Calculated properties

Lu2Sn2O7 (Fd-3m), temperature: 300, mass of: Lu, mass: 45.0
functional: Boltzmann equation in r2SCAN, with Lu's mass set to 45
κl,avg (300 K, BTE, r2SCAN, mass of one element modified): 4.04 W m⁻¹ K⁻¹
lattice thermal conductivity along the most conductive direction at 300 K (BTE, r2SCAN, atomic mass of one element changed): 4.04 W m⁻¹ K⁻¹
lowest directional κL at 300 K (r2SCAN, phonon BTE, mass of one element altered): 4.04 W m⁻¹ K⁻¹
lattice thermal conductivity anisotropy κ_max/κ_min at 300 K with one element's mass changed (BTE, r2SCAN): 1.00
isotopically pure average lattice thermal conductivity at 300 K (r2SCAN, BTE, one element's mass changed): 4.05 W m⁻¹ K⁻¹
r²SCAN BTE mode-averaged phonon linewidth normalized by frequency at 300 K with mass substitution on one element: 5.8 %

As3LiSi2 (Cc), temperature: 300, grain: 50, mass of: Si, mass: 72.6
functional: Boltzmann equation in r2SCAN, with Si's mass set to 72.6
κl,avg (300 K, BTE, r2SCAN, mass of one element modified): 12.36 W m⁻¹ K⁻¹
lattice thermal conductivity along the most conductive direction at 300 K (BTE, r2SCAN, atomic mass of one element changed): 14.01 W m⁻¹ K⁻¹
lowest directional κL at 300 K (r2SCAN, phonon BTE, mass of one element altered): 11.14 W m⁻¹ K⁻¹
lattice thermal conductivity anisotropy κ_max/κ_min at 300 K with one element's mass changed (BTE, r2SCAN): 1.26
isotopically pure average lattice thermal conductivity at 300 K (r2SCAN, BTE, one element's mass changed): 12.45 W m⁻¹ K⁻¹
r²SCAN BTE mode-averaged phonon linewidth normalized by frequency at 300 K with mass substitution on one element: 0.6 %

LaAcAl2O6 (Fm-3m), temperature: 300, grain: 20, mass of: Ac, mass: 139.0
functional: Boltzmann equation in r2SCAN, with Ac's mass set to 139
κl,avg (300 K, BTE, r2SCAN, mass of one element modified): 9.01 W m⁻¹ K⁻¹
lattice thermal conductivity along the most conductive direction at 300 K (BTE, r2SCAN, atomic mass of one element changed): 9.01 W m⁻¹ K⁻¹
lowest directional κL at 300 K (r2SCAN, phonon BTE, mass of one element altered): 9.01 W m⁻¹ K⁻¹
lattice thermal conductivity anisotropy κ_max/κ_min at 300 K with one element's mass changed (BTE, r2SCAN): 1.00
isotopically pure average lattice thermal conductivity at 300 K (r2SCAN, BTE, one element's mass changed): 9.06 W m⁻¹ K⁻¹
r²SCAN BTE mode-averaged phonon linewidth normalized by frequency at 300 K with mass substitution on one element: 2.2 %

LuAuO2 (R-3m), temperature: 300, mass of: Au, mass: 107.9
functional: Boltzmann equation in r2SCAN, with Au's mass set to 107.9
κl,avg (300 K, BTE, r2SCAN, mass of one element modified): 8.47 W m⁻¹ K⁻¹
lattice thermal conductivity along the most conductive direction at 300 K (BTE, r2SCAN, atomic mass of one element changed): 9.12 W m⁻¹ K⁻¹
lowest directional κL at 300 K (r2SCAN, phonon BTE, mass of one element altered): 7.17 W m⁻¹ K⁻¹
lattice thermal conductivity anisotropy κ_max/κ_min at 300 K with one element's mass changed (BTE, r2SCAN): 1.27
isotopically pure average lattice thermal conductivity at 300 K (r2SCAN, BTE, one element's mass changed): 8.47 W m⁻¹ K⁻¹
r²SCAN BTE mode-averaged phonon linewidth normalized by frequency at 300 K with mass substitution on one element: 4.2 %

Li4O6SiTi (Cm), temperature: 300, mass of: Si, mass: 72.6
functional: Boltzmann equation in r2SCAN, with Si's mass set to 72.6
κl,avg (300 K, BTE, r2SCAN, mass of one element modified): 9.33 W m⁻¹ K⁻¹
lattice thermal conductivity along the most conductive direction at 300 K (BTE, r2SCAN, atomic mass of one element changed): 11.50 W m⁻¹ K⁻¹
lowest directional κL at 300 K (r2SCAN, phonon BTE, mass of one element altered): 8.17 W m⁻¹ K⁻¹
lattice thermal conductivity anisotropy κ_max/κ_min at 300 K with one element's mass changed (BTE, r2SCAN): 1.41
isotopically pure average lattice thermal conductivity at 300 K (r2SCAN, BTE, one element's mass changed): 9.44 W m⁻¹ K⁻¹
r²SCAN BTE mode-averaged phonon linewidth normalized by frequency at 300 K with mass substitution on one element: 1.7 %

ZrSeS2 (Pm), temperature: 300, mass of: Se, mass: 32.1
functional: Boltzmann equation in r2SCAN+rVV10, with Se's mass set to 32.1
κl,avg (300 K, BTE, r2SCAN, mass of one element modified): 4.26 W m⁻¹ K⁻¹
lattice thermal conductivity along the most conductive direction at 300 K (BTE, r2SCAN, atomic mass of one element changed): 7.80 W m⁻¹ K⁻¹
lowest directional κL at 300 K (r2SCAN, phonon BTE, mass of one element altered): 0.58 W m⁻¹ K⁻¹
lattice thermal conductivity anisotropy κ_max/κ_min at 300 K with one element's mass changed (BTE, r2SCAN): 13.35
isotopically pure average lattice thermal conductivity at 300 K (r2SCAN, BTE, one element's mass changed): 4.32 W m⁻¹ K⁻¹
r²SCAN BTE mode-averaged phonon linewidth normalized by frequency at 300 K with mass substitution on one element: 2.3 %

O8PSm2V (C2/m), temperature: 300, mass of: V, mass: 181.0
functional: Boltzmann equation in r2SCAN, with V's mass set to 181
κl,avg (300 K, BTE, r2SCAN, mass of one element modified): 6.70 W m⁻¹ K⁻¹
lattice thermal conductivity along the most conductive direction at 300 K (BTE, r2SCAN, atomic mass of one element changed): 8.30 W m⁻¹ K⁻¹
lowest directional κL at 300 K (r2SCAN, phonon BTE, mass of one element altered): 5.52 W m⁻¹ K⁻¹
lattice thermal conductivity anisotropy κ_max/κ_min at 300 K with one element's mass changed (BTE, r2SCAN): 1.50
isotopically pure average lattice thermal conductivity at 300 K (r2SCAN, BTE, one element's mass changed): 6.75 W m⁻¹ K⁻¹
r²SCAN BTE mode-averaged phonon linewidth normalized by frequency at 300 K with mass substitution on one element: 1.5 %

phenakite-type lithium selenate, temperature: 300, mass of: Se, mass: 21.0
functional: Boltzmann equation in r2SCAN, with Se's mass set to 21
κl,avg (300 K, BTE, r2SCAN, mass of one element modified): 4.12 W m⁻¹ K⁻¹
lattice thermal conductivity along the most conductive direction at 300 K (BTE, r2SCAN, atomic mass of one element changed): 5.51 W m⁻¹ K⁻¹
lowest directional κL at 300 K (r2SCAN, phonon BTE, mass of one element altered): 3.42 W m⁻¹ K⁻¹
lattice thermal conductivity anisotropy κ_max/κ_min at 300 K with one element's mass changed (BTE, r2SCAN): 1.61
isotopically pure average lattice thermal conductivity at 300 K (r2SCAN, BTE, one element's mass changed): 4.14 W m⁻¹ K⁻¹
r²SCAN BTE mode-averaged phonon linewidth normalized by frequency at 300 K with mass substitution on one element: 2.0 %

ordered NaBeAs0.5P0.5 (Pmmn), temperature: 300, mass of: As, mass: 31.0
functional: Boltzmann equation in r2SCAN, with As's mass set to 31
κl,avg (300 K, BTE, r2SCAN, mass of one element modified): 12.64 W m⁻¹ K⁻¹
lattice thermal conductivity along the most conductive direction at 300 K (BTE, r2SCAN, atomic mass of one element changed): 17.18 W m⁻¹ K⁻¹
lowest directional κL at 300 K (r2SCAN, phonon BTE, mass of one element altered): 4.58 W m⁻¹ K⁻¹
lattice thermal conductivity anisotropy κ_max/κ_min at 300 K with one element's mass changed (BTE, r2SCAN): 3.75
isotopically pure average lattice thermal conductivity at 300 K (r2SCAN, BTE, one element's mass changed): 12.64 W m⁻¹ K⁻¹
r²SCAN BTE mode-averaged phonon linewidth normalized by frequency at 300 K with mass substitution on one element: 1.0 %

GaN4SbZn2 (Pc), temperature: 300, mass of: Sb, mass: 72.6
functional: Boltzmann equation in r2SCAN, with Sb's mass set to 72.6
κl,avg (300 K, BTE, r2SCAN, mass of one element modified): 55.66 W m⁻¹ K⁻¹
lattice thermal conductivity along the most conductive direction at 300 K (BTE, r2SCAN, atomic mass of one element changed): 59.90 W m⁻¹ K⁻¹
lowest directional κL at 300 K (r2SCAN, phonon BTE, mass of one element altered): 51.95 W m⁻¹ K⁻¹
lattice thermal conductivity anisotropy κ_max/κ_min at 300 K with one element's mass changed (BTE, r2SCAN): 1.15
isotopically pure average lattice thermal conductivity at 300 K (r2SCAN, BTE, one element's mass changed): 58.78 W m⁻¹ K⁻¹
r²SCAN BTE mode-averaged phonon linewidth normalized by frequency at 300 K with mass substitution on one element: 0.7 %

HoO6SbSr2 (P21/c), temperature: 300, mass of: Ho, mass: 45.0
functional: Boltzmann equation in r2SCAN, with Ho's mass set to 45
κl,avg (300 K, BTE, r2SCAN, mass of one element modified): 3.48 W m⁻¹ K⁻¹
lattice thermal conductivity along the most conductive direction at 300 K (BTE, r2SCAN, atomic mass of one element changed): 3.73 W m⁻¹ K⁻¹
lowest directional κL at 300 K (r2SCAN, phonon BTE, mass of one element altered): 3.29 W m⁻¹ K⁻¹
lattice thermal conductivity anisotropy κ_max/κ_min at 300 K with one element's mass changed (BTE, r2SCAN): 1.13
isotopically pure average lattice thermal conductivity at 300 K (r2SCAN, BTE, one element's mass changed): 3.49 W m⁻¹ K⁻¹
r²SCAN BTE mode-averaged phonon linewidth normalized by frequency at 300 K with mass substitution on one element: 2.5 %

BeKSb (P-6m2), temperature: 300, grain: 50, mass of: Be, mass: 65.4
functional: Boltzmann equation in r2SCAN, with Be's mass set to 65.4
κl,avg (300 K, BTE, r2SCAN, mass of one element modified): 6.79 W m⁻¹ K⁻¹
lattice thermal conductivity along the most conductive direction at 300 K (BTE, r2SCAN, atomic mass of one element changed): 9.41 W m⁻¹ K⁻¹
lowest directional κL at 300 K (r2SCAN, phonon BTE, mass of one element altered): 1.55 W m⁻¹ K⁻¹
lattice thermal conductivity anisotropy κ_max/κ_min at 300 K with one element's mass changed (BTE, r2SCAN): 6.06
isotopically pure average lattice thermal conductivity at 300 K (r2SCAN, BTE, one element's mass changed): 6.84 W m⁻¹ K⁻¹
r²SCAN BTE mode-averaged phonon linewidth normalized by frequency at 300 K with mass substitution on one element: 1.4 %

AlRh(BO3)2 (R-3), temperature: 300, grain: 20, mass of: Al, mass: 102.9
functional: Boltzmann equation in r2SCAN, with Al's mass set to 102.9
κl,avg (300 K, BTE, r2SCAN, mass of one element modified): 34.85 W m⁻¹ K⁻¹
lattice thermal conductivity along the most conductive direction at 300 K (BTE, r2SCAN, atomic mass of one element changed): 36.63 W m⁻¹ K⁻¹
lowest directional κL at 300 K (r2SCAN, phonon BTE, mass of one element altered): 31.29 W m⁻¹ K⁻¹
lattice thermal conductivity anisotropy κ_max/κ_min at 300 K with one element's mass changed (BTE, r2SCAN): 1.17
isotopically pure average lattice thermal conductivity at 300 K (r2SCAN, BTE, one element's mass changed): 35.09 W m⁻¹ K⁻¹
r²SCAN BTE mode-averaged phonon linewidth normalized by frequency at 300 K with mass substitution on one element: 0.7 %

KSeTe (I-42d), temperature: 300, mass of: K, mass: 73.0
functional: Boltzmann equation in r2SCAN+rVV10, with K's mass set to 73
κl,avg (300 K, BTE, r2SCAN, mass of one element modified): 0.31 W m⁻¹ K⁻¹
lattice thermal conductivity along the most conductive direction at 300 K (BTE, r2SCAN, atomic mass of one element changed): 0.33 W m⁻¹ K⁻¹
lowest directional κL at 300 K (r2SCAN, phonon BTE, mass of one element altered): 0.26 W m⁻¹ K⁻¹
lattice thermal conductivity anisotropy κ_max/κ_min at 300 K with one element's mass changed (BTE, r2SCAN): 1.24
isotopically pure average lattice thermal conductivity at 300 K (r2SCAN, BTE, one element's mass changed): 0.31 W m⁻¹ K⁻¹
r²SCAN BTE mode-averaged phonon linewidth normalized by frequency at 300 K with mass substitution on one element: 5.9 %

Cl4Dy2MgO2 (P-3m1), temperature: 300, mass of: Mg, mass: 300.0
functional: Boltzmann equation in r2SCAN+rVV10, with Mg's mass set to 300
κl,avg (300 K, BTE, r2SCAN, mass of one element modified): 7.92 W m⁻¹ K⁻¹
lattice thermal conductivity along the most conductive direction at 300 K (BTE, r2SCAN, atomic mass of one element changed): 11.57 W m⁻¹ K⁻¹
lowest directional κL at 300 K (r2SCAN, phonon BTE, mass of one element altered): 0.63 W m⁻¹ K⁻¹
lattice thermal conductivity anisotropy κ_max/κ_min at 300 K with one element's mass changed (BTE, r2SCAN): 18.34
isotopically pure average lattice thermal conductivity at 300 K (r2SCAN, BTE, one element's mass changed): 8.09 W m⁻¹ K⁻¹
r²SCAN BTE mode-averaged phonon linewidth normalized by frequency at 300 K with mass substitution on one element: 2.0 %